Computed values

compound, space group, case, observed, functional, remark, result
CaMg₃O₂S₂, #5, -, -, r2SCAN meta-GGA, -, density 2.578 g/cm³; mean distance to the nearest neighbour 2.122 Å; lattice constant a 9.526 Å; lattice constant b 5.744 Å; lattice constant c 5.841 Å; β of the conventional cell 122.6 °
Ta₂NbSb, #40, -, -, r2SCAN meta-GGA, -, density 13.06 g/cm³; mean distance to the nearest neighbour 2.711 Å; lattice constant a 5.283 Å; lattice constant b 7.450 Å; lattice constant c 7.451 Å; mean distance from the Ta site to its 14 nearest neighbours 3.063 Å
In4Sb3Bi, P-43m, -, -, r2SCAN meta-GGA, -, density 5.949 g/cm³; mean distance to the nearest neighbour 2.855 Å; lattice constant a 6.608 Å; mean distance from the Sb site to its 4 nearest neighbours 2.849 Å
TlNbO₄, #13, -, -, r2SCAN meta-GGA, -, density 7.795 g/cm³; mean distance to the nearest neighbour 1.964 Å; lattice constant a 4.999 Å; lattice constant b 5.900 Å; lattice constant c 5.222 Å; β of the conventional cell 91.77 °
TiAl₂, #194, -, TiAl2 (I41/amd): density 3.512 g/cm³ (X-ray density), r2SCAN meta-GGA, -, density 3.566 g/cm³; mean distance to the nearest neighbour 2.671 Å; lattice constant a 5.115 Å; lattice constant c 8.371 Å; mean distance from the Ti site to its 16 nearest neighbours 3.031 Å
MgCu₂SnTe₄, #111, -, -, r2SCAN meta-GGA, -, density 5.406 g/cm³; mean distance to the nearest neighbour 2.641 Å; lattice constant a 6.220 Å; lattice constant c 6.197 Å; mean distance from the Te site to its 4 nearest neighbours 2.694 Å
Pd₂Sn₃, #164, -, -, r2SCAN meta-GGA, -, density 8.779 g/cm³; mean distance to the nearest neighbour 2.783 Å; lattice constant a 4.506 Å; lattice constant c 6.120 Å; mean distance from the Sn site to its first shell of neighbours 3.049 Å
Rb₂KIrO₆, #225, -, -, r2SCAN meta-GGA, -, density 4.759 g/cm³; mean distance to the nearest neighbour 2.183 Å; lattice constant a 8.860 Å; mean distance from the K site to its 6 nearest neighbours 2.582 Å
half-Heusler MgPtSb, -, +1% biaxial strain in the (110) plane, -, r2SCAN meta-GGA, -, density 9.006 g/cm³; mean distance to the nearest neighbour 2.726 Å; shortest distance from Sb to its first shell of neighbours 2.727 Å; longest distance from Sb to its first shell of neighbours 2.741 Å; strain normal to the (110) plane -1.036 %
VAu4, I4/m, -, "a = 6.4, c = 3.98 Å (Ni4Mo type)", r2SCAN meta-GGA, not the ground state, density 16.46 g/cm³; mean distance to the nearest neighbour 2.833 Å; lattice constant a 6.496 Å; lattice constant c 4.012 Å; mean distance from the V site to its 12 nearest neighbours 2.869 Å
AgMg₂AlSe₄, #121, -, -, r2SCAN meta-GGA, -, density 4.070 g/cm³; mean distance to the nearest neighbour 2.474 Å; lattice constant a 5.996 Å; lattice constant c 11.34 Å; mean distance from the Mg site to its 4 nearest neighbours 2.571 Å
CaAgAs, #139, -, -, GGA-PBEsol, -, density 5.795 g/cm³; mean distance to the nearest neighbour 2.868 Å; lattice constant a 4.147 Å; lattice constant c 14.86 Å; mean distance from the Ag site to its 8 nearest neighbours 2.870 Å
Rh₂B, #58, -, -, r2SCAN meta-GGA, -, density 10.05 g/cm³; mean distance to the nearest neighbour 2.099 Å; lattice constant c 3.173 Å; mean distance from the Rh site to its 3 nearest neighbours 2.108 Å
K₂SnZn₂Te₄, #12, -, -, HSE06 hybrid DFT, -, density 4.637 g/cm³; mean distance to the nearest neighbour 2.924 Å; lattice constant a 16.80 Å; lattice constant b 4.458 Å; lattice constant c 8.534 Å; β of the conventional cell 110.1 °
NaAg₂ScCl₆, #146, -, -, r2SCAN meta-GGA, -, density 3.445 g/cm³; mean distance to the nearest neighbour 2.554 Å; lattice constant a 6.770 Å; lattice constant c 18.08 Å; mean distance from the Sc site to its 6 nearest neighbours 2.503 Å
ordered LaZnGe₀.₅Sn₀.₅, #187, -, -, r2SCAN meta-GGA, -, density 6.689 g/cm³; mean distance to the nearest neighbour 2.800 Å; lattice constant a 4.389 Å; lattice constant c 8.928 Å; mean distance from the La site to its 12 nearest neighbours 3.377 Å